Simulation summary

Σ5 (310) symmetric tilt grain boundary about the [001] axis in L12 Al3Sc, with W substituting for Al, boundary loaded with 0.95 solute atoms per nm² by PBEsol + Landauer transport (remark: the same calculation in r2SCAN missed its lab check on pure metals' clean boundaries; may not be converged) => solute-induced increase in specific grain boundary resistance 0.11 fΩ m², ASR (area-specific resistance) 1.87 fΩ m², average reflection probability R 52.0 %, Landauer conductance per unit area 0.2789 ×10¹⁵ S/m²